Compound	Case	Functional	Remark	Result
an adlayer of atomic Cl on Al-terminated D023-ZrAl3(110)	1.47 nm² cell	optB88-vdW//rev-vdW-DF2	not checked against measurements	E_f per adsorbate at 0.7 nm⁻² (average, referenced to Cl2(g)) -2.73 eV; E_f per adsorbate at 2.7 nm⁻² (average, referenced to Cl2(g)) -2.63 eV; E_f per adsorbate at 4.1 nm⁻² (average, referenced to Cl2(g)) -2.52 eV; E_f per adsorbate at 5.4 nm⁻² (average, referenced to Cl2(g)) -2.46 eV; E_f per adsorbate at 6.8 nm⁻² (average, referenced to Cl2(g)) -2.43 eV; E_f per adsorbate at 8.2 nm⁻² (average, referenced to Cl2(g)) -2.36 eV
an adlayer of atomic F on Ir(100)	1.19 nm² cell	r2SCAN+rVV10//rev-vdW-DF2	-	E_f per adsorbate at 15.9 nm⁻² (average, referenced to F2(g)) -2.51 eV; E_f per adsorbate at 18.5 nm⁻² (average, referenced to F2(g)) -2.27 eV; E_f per adsorbate at 21.0 nm⁻² (average, referenced to F2(g)) -1.97 eV